[r²SCAN-D4//ωB97X-D3(BJ)] reaction Fe(CO)2(NO)2(g) + e⁻ → Fe(CO)2(NO)(g) + NO⁺(g) + 2e⁻ (remark: not checked against measurements): thermochemical threshold energy at 0 K = 12.15 eV
[r²SCAN] amorphous oxide with a metal composition of In:Ga:Zn = 3:1:2, Ga atom (neighbours O at 1.83, 1.83 and 1.86 Å; nearest metal In at 2.78 Å; 1.79 Å from the defect) with the most spin in its sphere at an O vacancy (charge +1; the missing O was bonded to 1 In, 1 Ga and 2 Zn; nearest metals Ga at 1.8 Å, In at 2.0 Å, Zn at 2.6 Å, Zn at 2.8 Å and Zn at 2.9 Å) (remark: not checked against measurements; a learned potential made the glass; the structure isn't a minimum in HSE06; this method's Ga and In couplings were 30 to 70% too small in two measured radicals; the isotropic part lacks core polarization; this form is never the stable one in HSE06): isotropic ⁶⁹Ga hyperfine coupling = 1287 MHz, principal ⁶⁹Ga hyperfine value (smallest in size) = 1222 MHz, principal ⁶⁹Ga hyperfine value (middle in size) = 1225 MHz, principal ⁶⁹Ga hyperfine value (largest in size) = 1412 MHz
[r²SCAN with half a core hole] non-crystalline In-Ga oxide of metal composition In:Ga = 3:1, O atom (neighbours Ga at 1.87 Å (which has 4 O), Ga at 2.05 Å (5 O), In at 2.10 Å (5 O)), defect-free, quenched sample 2, 1 eV broadening, energy scale calibrated to ZnO's measured peak (remark: not checked against measurements; a learned potential made the glass): peak cross-section of the O K-edge absorption (1st of 3 peaks) = 1.20 Mb, peak cross-section of the O K-edge absorption (2nd of 3 peaks) = 0.99 Mb, peak cross-section of the O K-edge absorption (3rd of 3 peaks) = 0.49 Mb
[r²SCAN-D4//ωB97X-D3(BJ)] gas-phase dissociation AlMe(Me-amd) → Al(Me-amd) + CH3, Me-amd: N,N'-dimethylacetamidinato (remark: not checked against measurements): bond dissociation energy at 0 K = 2.16 eV
[HSE] beta-Ga2O3 in C2/m, C on O's site next to interstitial H, in its lowest form at each charge (remark: not checked against measurements): relaxation volume (charge -1, Fermi level at the valence band top) = 8.4 Å³, relaxation volume (charge -1, Fermi level at the conduction band bottom) = 1.0 Å³, slope of the formation energy with tensile biaxial strain in the (001) plane (charge -1, Fermi level at the valence band top) = -116 meV/%, slope of the formation energy with tensile strain under uniaxial stress along [100] (charge -1, Fermi level at the valence band top) = -39 meV/%
[r²SCAN] Cl-passivated Si(100)-2×1 (one Cl on every dimer atom) after Cl-to-F exchange at an areal density of 0.8 nm⁻², recoil ejection of F from the surface, kick along the outward normal to the F atom, which has 1 F-Si bond to the surface and lies 0.44 Å below the highest atom, 1.18 nm² cell at 0 K: length of its F-Si bond to the surface (before the kick) = 1.61 Å, Bader charge of the kicked F (before the kick) = -0.85 e
[r²SCAN (VASP)] AlSb in F-43m, Cd_Al at the (111) intrinsic stacking fault, charge -1, relative to its site in the bulk on the polar fault's lower-energy side (remark: not checked against measurements; uncertain by about 0.005 eV from the potential step across the fault): site energy (0.5 Å from the fault's middle towards the cation face, in hexagonal stacking) = -0.016 eV, site energy (3.1 Å from the fault's middle towards the anion face, in hexagonal stacking) = -0.014 eV, site energy (4.0 Å from the fault's middle towards the cation face, in cubic stacking) = 0.004 eV, site energy (11.2 Å from the fault's middle towards the cation face, in cubic stacking) = 0.006 eV
[r²SCAN on r²SCAN+rVV10 geometries] bare RuAl(110), surface Al atom (bonded to 6 Ru and 2 Al, and to O of the adsorbate; level with the adsorbate-free surface's top heavy atom) beside reacted MoO2Cl2 (split into Cl2MoO (on Al and Ru) and O (on Al and Ru)), coverage 1.00 per nm² (remark: other products may be lower): Bader charge of Al (ground state) = 2.02 e, Bader charge of Al (with the core hole, counting its charge) = 0.95 e
[RPBE//r²SCAN+rVV10] fluorinated (111) facet of bixbyite In2O3 carrying 3.4 F per square nanometre, reaction In(hfac)* + 2 F* → In vacancy + InF2(hfac)(g) at a top In atom (originally bonded to 3 O and 3 F), 1.78 nm² cell (remark: not checked against measurements; a state may be metastable): desorption energy of the etch product = 2.09 eV
[r²SCAN+rVV10] polar Pca2₁ phase of ZrO2 with 3.12 cat.% Mg and compensating vacancies on 1.56% of O sites, (001) film at +2% biaxial strain, one quasi-random Zr31MgO63 cell: density = 5.745 g/cm³, effective polar phonon frequency = 283 cm-1
[r²SCAN+rVV10] rock salt Ga0.75Sc0.25N with Gd on 12.5% of the cation sites, stress-free, one quasi-random Ga30Sc12Gd6N48 cell: mean Bader charge of Ga = 1.65 e, mean Bader charge of Sc = 1.92 e, mean Bader charge of Gd = 1.92 e, mean Bader charge of N = -1.75 e
[GGA-PBEsol] polar orthorhombic (Pca21) ZrO2 with Ce on 6.25% of the cation sites, (111) film at -3% biaxial strain, one quasi-random Zr30Ce2O64 cell, single domain, axis 1 the long one and 3 along the polarization as counted from fluorite (remark: not checked against measurements): elastic constant C11 = 406 GPa, elastic constant C22 = 388 GPa, elastic constant C33 = 359 GPa, elastic constant C23 = 135 GPa, elastic constant C13 = 145 GPa, elastic constant C12 = 181 GPa
[harmonic transition-state theory on optB88-vdW//rev-vdW-DF2] reaction Mo(CH2CHCH2)Cp(CO)* → Mo(CH2CHCH2)(Cp)* + CO* on Mo(321) (remark: the same calculation in rev-vdW-DF2 missed its lab check on barriers; the barrier may be too low, as DFT didn't follow the whole path): log10 of the forward rate constant in s⁻¹ (200 °C) = 6.4, log10 of the forward rate constant in s⁻¹ (300 °C) = 7.6, log10 of the forward rate constant in s⁻¹ (400 °C) = 8.5, log10 of the backward rate constant in s⁻¹ (300 °C, per site at unit coverages) = 6.6
[r²SCAN-D4//ωB97X-D3(BJ)] reaction HC3N(g) + e⁻ → C2H⁻(g) + CN(g), parent molecule: cyanoacetylene (remark: not checked against measurements): thermochemical threshold energy at 0 K = 3.70 eV
[r²SCAN+rVV10 on rescaled r²SCAN geometries] Ag in Fm-3m, O bound to a monovacancy, O next to 4 Ag, including the vacancy's formation, O taken from H2O with release of H2 (remark: not checked against measurements): solution energy (without zero-point energy) = 2.92 eV, solution energy (with zero-point energy from r2SCAN) = 2.66 eV
[a collision-limit estimate on CCSD(T)//PBE0-D3(BJ) with Lindemann falloff] gas-phase reaction Rh(acac)(cod) → Rh(acac) + cod, acac: acetylacetonate, cod: 1,5-cyclooctadiene (remark: not checked against measurements; a ground state's spin is unsure): log10 of an upper bound on the rate constant in s⁻¹ (300 °C, in 100 Pa of N2) = -15.4
[PBE0-D3(BJ)//ωB97X-D3(BJ)] polar dissociation of an isolated CoHF molecule to CoH⁺ and F⁻ by electron impact (remark: not checked against measurements): thermochemical threshold energy at 0 K = 9.67 eV
[LDA] polar Pca2₁ phase of HfO2 with 12.5 cat.% La and compensating vacancies on 3.12% of O sites, (111) film at 0% biaxial strain, one quasi-random Hf28La4O62 cell, single domain, axis 1 the long one and 3 along the polarization as counted from fluorite (remark: not checked against measurements; the polar phase is strongly distorted): elastic constant C11 = 344 GPa, elastic constant C22 = 375 GPa, elastic constant C33 = 381 GPa, elastic constant C23 = 144 GPa, elastic constant C13 = 141 GPa, elastic constant C12 = 140 GPa
[r²SCAN + Boltzmann transport with a constant mean free path] B19 WIr, r2SCAN structure, axes b < a < c (remark: not checked against measurements): transverse orbital magnetoresistance Δρ/ρ (averaged over three axes, with field times mean free path at 100 T nm) = 0.87 %, transverse orbital magnetoresistance Δρ/ρ (averaged over three axes, with field times mean free path at 1000 T nm) = 22 %, longitudinal orbital magnetoresistance Δρ/ρ (averaged over three axes, with field times mean free path at 100 T nm) = 0.26 %, longitudinal orbital magnetoresistance Δρ/ρ (averaged over three axes, with field times mean free path at 1000 T nm) = 5.5 %
[r²SCAN+rVV10] bare, unpassivated (-111) surface of the monoclinic polymorph of HfO2, surface Hf atom (bonded to 6 O, and to N of the adsorbate; 0.8 Å below the adsorbate-free surface's top heavy atom) beside intact adsorbed SiMe3(NMe2), coverage 0.76 per nm²: shortest bond length Hf-O = 1.99 Å, longest bond length Hf-O = 2.30 Å, bond length Hf-N (to the adsorbate) = 2.51 Å
[r²SCAN+rVV10] tetragonal (P42/nmc) Hf0.5Zr0.5O2 with Ce on 6.25% of the cation sites, clamped to the polar phase's (111) plane at -2% biaxial strain, in its own lowest orientation, one quasi-random Hf15Zr15Ce2O64 cell (remark: not checked against measurements; the tetragonal cell is distorted, and is tetragonal only on average): shortest edge of the pseudocubic cell = 5.129 Å, middle edge of the pseudocubic cell = 5.136 Å, longest edge of the pseudocubic cell = 5.288 Å
[r²SCAN-D4//ωB97X-D3(BJ)] the gas-phase dissociative ionization e⁻ + Zr(NCO)4 → Zr(NCO)3⁺ + NCO + 2 e⁻ (remark: not checked against measurements): thermochemical threshold energy at 0 K = 12.25 eV
[RPBE//rev-vdW-DF2] CH3CCH surface species on a NiSi2(111) slab with silicon termination (remark: the same calculation in rev-vdW-DF2 missed its lab check): adsorption energy (negative if bound) = -0.96 eV, formation energy (against CH4(g) and H2(g)) = 4.01 eV
[r²SCAN with HSE06 band edges] B-Ta2O5, point defect Pd_i (remark: a lower state may be missing; less sure for a partly filled d or f shell; an unsure finite-size correction; the host's gap is unsure): transition level above valence band (+4/+3) = 1.89 eV, transition level below conduction band (+4/+3) = 2.85 eV